Simulation summary

formula; symmetry; system; theory; result; experimental value
Ti2CAs; R3m; -; SevenNet-0 (machine-learned potential); lowest Γ-point phonon frequency excluding acoustic modes (imaginary reported as negative) 152.5 cm^-1; -
MgTiIrRh; F-43m; -; HSE06; lowest Γ-point phonon frequency excluding acoustic modes (imaginary reported as negative) 193.3 cm^-1; -
Hf2Ru; P-3m1; -; r²SCAN; lowest Γ-point phonon frequency excluding acoustic modes (imaginary reported as negative) 85.10 cm^-1; -
NaBeAs; P-6m2; in the unit cell of NaBeP; LDA; lowest Γ-point phonon frequency excluding acoustic modes (imaginary reported as negative) 145.8 cm^-1; -
Al3GaC2O2; Fmm2; +0.8% axial strain in the [010] direction; r²SCAN; "lowest Γ-point phonon frequency excluding acoustic modes (imaginary reported as negative) 161.8 cm^-1; average high-frequency dielectric constant 5.242; long-wavelength index of refraction (isotropic average) 2.289"; -
K2MgCdSb2; P-4m2; -; PET-OMAD-S (machine-learned potential); "lowest Γ-point phonon frequency excluding acoustic modes (imaginary reported as negative) 56.93 cm^-1; isotropic average of the lattice thermal conductivity tensor at 300 K 1.710 W m⁻¹ K⁻¹; κ_lat ⊥ c at 300 K 2.162 W m⁻¹ K⁻¹; κph ∥ c at 300 K 0.807 W m⁻¹ K⁻¹; direction-averaged lattice contribution to the thermal conductivity at 300 K with every element isotopically pure 1.724 W m⁻¹ K⁻¹"; -
Mg2Sc6O; Fm-3m; -; MACE-MPA-0 (machine-learned potential); lowest Γ-point phonon frequency excluding acoustic modes (imaginary reported as negative) 73.76 cm^-1; -
Cs2AuInH6; Cm; -; HSE06; lowest Γ-point phonon frequency excluding acoustic modes (imaginary reported as negative) 33.05 cm^-1; -
In2Al2AsBi3; P3m1; -; PET-OMAD-S (machine-learned potential); "lowest Γ-point phonon frequency excluding acoustic modes (imaginary reported as negative) 17.06 cm^-1; isotropic average of the lattice thermal conductivity tensor at 300 K 1.578 W m⁻¹ K⁻¹; κ_lat ⊥ c at 300 K 1.895 W m⁻¹ K⁻¹; κph ∥ c at 300 K 0.945 W m⁻¹ K⁻¹; direction-averaged lattice contribution to the thermal conductivity at 300 K with every element isotopically pure 1.579 W m⁻¹ K⁻¹"; -
Cd2Sn2S3Se; R3m; -; optB88-vdW; lowest Γ-point phonon frequency excluding acoustic modes (imaginary reported as negative) 47.36 cm^-1; -
Ti2NiSi; P4/mmm; -; PBEsol; lowest Γ-point phonon frequency excluding acoustic modes (imaginary reported as negative) 159.9 cm^-1; -
PtSi4C4Sn; P3m1; +1.5% (11-20) biaxial strain, out-of-plane dimension fixed; r²SCAN; lowest Γ-point phonon frequency excluding acoustic modes (imaginary reported as negative) 55.08 cm^-1; -
BaSrZnAs2; Cmc2_1; -; HSE06; lowest Γ-point phonon frequency excluding acoustic modes (imaginary reported as negative) 60.46 cm^-1; -
ordered Cd0.2Zn0.8S; R3m; -; HISS; lowest Γ-point phonon frequency excluding acoustic modes (imaginary reported as negative) 41.11 cm^-1; -
Al2TaC3; P-3m1; (10-10)-plane biaxial strain: +2%; r²SCAN; lowest Γ-point phonon frequency excluding acoustic modes (imaginary reported as negative) -49.17 cm^-1; -
Au5InF8; I-4m2; -; r²SCAN; lowest Γ-point phonon frequency excluding acoustic modes (imaginary reported as negative) -56.27 cm^-1; -
Ba2GeSe4; Ama2; -; r²SCAN; "lowest Γ-point phonon frequency excluding acoustic modes (imaginary reported as negative) 31.34 cm^-1; average high-frequency dielectric constant 5.255; long-wavelength index of refraction (isotropic average) 2.292"; -
LaMoN3; Ama2; in the unit cell of YMoN3; PET-OMat-S (machine-learned potential); lowest Γ-point phonon frequency excluding acoustic modes (imaginary reported as negative) 45.21 cm^-1; -
Ti5Fe; P4/mmm; -; MACE-MPA-0 (machine-learned potential); lowest Γ-point phonon frequency excluding acoustic modes (imaginary reported as negative) 101.8 cm^-1; -
In2Ga2As3Sb; P3m1; 2 GPa; PBEsol; lowest Γ-point phonon frequency excluding acoustic modes (imaginary reported as negative) 23.84 cm^-1; -
ZnTlAlSe3Te; P1; -1.5% (001) biaxial strain, out-of-plane dimension fixed; B3LYP; lowest Γ-point phonon frequency excluding acoustic modes (imaginary reported as negative) 58.60 cm^-1; -
CsBaBr3; Pnma; -; optPBE-vdW; lowest Γ-point phonon frequency excluding acoustic modes (imaginary reported as negative) 15.66 cm^-1; -
Hg2Zn2Se3Te; P-4m2; -; Stillinger-Weber (force field); lowest Γ-point phonon frequency excluding acoustic modes (imaginary reported as negative) 42.01 cm^-1; -
K2Li2TiS4; C222; -; SevenNet-0 (machine-learned potential); lowest Γ-point phonon frequency excluding acoustic modes (imaginary reported as negative) 25.46 cm^-1; -
scheelite-type YVO4; -; (100)-plane biaxial strain: -3%; PBEsol; "lowest Γ-point phonon frequency excluding acoustic modes (imaginary reported as negative) 146.5 cm^-1; average high-frequency dielectric constant 5.215; long-wavelength index of refraction (isotropic average) 2.284"; unstrained YVO4 (I41/amd): refractive index = 1.97 (at 800 nm)
BaAlZn2Ga2; P-3m1; -; HSE06; lowest Γ-point phonon frequency excluding acoustic modes (imaginary reported as negative) 23.57 cm^-1; -
RbInO2; R-3m; -; r²SCAN; "lowest Γ-point phonon frequency excluding acoustic modes (imaginary reported as negative) 80.32 cm^-1; isotropic average of the lattice thermal conductivity tensor at 300 K 8.400 W m⁻¹ K⁻¹; κ_lat ⊥ c at 300 K 9.669 W m⁻¹ K⁻¹; κph ∥ c at 300 K 5.863 W m⁻¹ K⁻¹; direction-averaged lattice contribution to the thermal conductivity at 300 K with every element isotopically pure 8.475 W m⁻¹ K⁻¹"; -
InAs; P4/nmm; -; rVV10; lowest Γ-point phonon frequency excluding acoustic modes (imaginary reported as negative) 57.84 cm^-1; -
Ba2SrO3; Immm; -; PBEsol+D3(BJ); lowest Γ-point phonon frequency excluding acoustic modes (imaginary reported as negative) 79.41 cm^-1; -
WRu2Zn; Fm-3m; 10 GPa; LDA; lowest Γ-point phonon frequency excluding acoustic modes (imaginary reported as negative) 152.2 cm^-1; -
KAuO2; C2/m; -; PBEsol; "lowest Γ-point phonon frequency excluding acoustic modes (imaginary reported as negative) 91.91 cm^-1; average high-frequency dielectric constant 4.205; long-wavelength index of refraction (isotropic average) 2.051"; -
TaSnSe2; P-6m2; -2.25% axial strain along [1-100] at fixed cross-section; PBEsol; lowest Γ-point phonon frequency excluding acoustic modes (imaginary reported as negative) 28.15 cm^-1; -